{"compound": "HfRb2O3", "space_group": "Pnma", "method": "r²SCAN0", "theoretical E_gap [eV]": 5.41}
{"compound": "Ge5Si", "space_group": "Pbam", "method": "r²SCANh", "theoretical E_gap [eV]": 1.01}
{"compound": "Ti2La3Ge2Si2N11", "space_group": "P4_2bc", "method": "r²SCAN", "theoretical E_gap [eV]": 2.99}
{"compound": "WHgS2", "space_group": "P-6m2", "method": "r²SCAN+rVV10", "theoretical E_gap [eV]": 0.15}